Calculated properties

compound	symmetry	system	method	p-type Seebeck coefficient S (CRTA, p = 10²¹ cm⁻³, T = 600 K) [μV K⁻¹]	hole transport effective mass at 600 K and a carrier density of 10²¹ cm⁻³ [mₑ]	complexity factor Nv*K* for p-type doping of 10²¹ carriers/cm³ at 600 K	(S²σ)_max for hole doping (CRTA, τ = 10 fs, T = 600 K) [μW/(cm K²)]	doping-optimized p-type power factor along the most favorable axis at 600 K for a 10 fs scattering time [μW/(cm K²)]	p-type power factor anisotropy at 600 K (best-axis peak over worst-axis value at the same doping)
Cu3AgO2	R-3m	temperature: 600, bands: hse06, doping: 21	Boltzmann transport at a constant relaxation time (r2SCAN's bands fitted to HSE06's, with spin-orbit coupling)	173	2.31	2.1	36.4	45.0	2.3